First-principles data

Crystal, Case, Theory, Remark, "E(In at site) − E(In at mid-film), negative if favorable [eV per In]"
"(10-10)-cut slab of B4 (wurtzite, P63mc) AlN with 6 cationic layers and vacuum on both sides", dopants in the second cation layer: 1 In for Al in a bare 3×2 cell of 92 Å², r2SCAN+rVV10, this method missed its lab check, -0.135
freestanding (-111)-oriented monoclinic ZrO2 (P21/c) thin film with a thickness of 6 cation layers, "indium doping in the second cation plane, 2 In in place of Zr plus 1 O vacancy per 44 Å², bare surfaces", LDA on r2SCAN+rVV10 geometries, the same calculation in r2SCAN+rVV10 missed its lab check; includes a move of the O vacancy to the surface, -0.368